PET-OMAD-S (machine-learned potential) predicts that CdPbS4Sr2 [P2/m, monoclinic] has a ΔEf of -1.3 eV/atom.

LDA gives Ba3Cu2O4Se2Sr [I4mm, tetragonal] (remark: doubtful: it includes the strain energy of another functional's geometry) a ΔEf of -2.1 eV/atom.

r²SCAN gives PtCu6Zn [P4/mmm] a ΔEf of -0.1 eV/atom.

r²SCAN predicts that Al2Ga5P3Sb4 [R3m, rhombohedral] has a ΔEf of -0.3 eV/atom.

SevenNet-l3i5 (machine-learned potential) gives Li2MgPbSe4 [I-4] a ΔEf of -0.8 eV/atom.

optB88-vdW predicts that dinickel germanide [P-62m, hexagonal] has a ΔEf of -0.3 eV/atom. In the lab, Ni2Ge (Pnma) shows a formation enthalpy of -26.3 kcal/mol (298 K).

PBEsol predicts that NbTaV [Imma, orthorhombic] has a ΔEf of 0.1 eV/atom.

LDA predicts that AlNaSe3SnTe [P1, triclinic] has a ΔEf of -0.6 eV/atom.